First-principles data

Al2Ga2N2PAs (space group Pm) was studied in WC, where its density of states within about 0.4 eV of the Fermi level equals 0.094 states/eV per atom.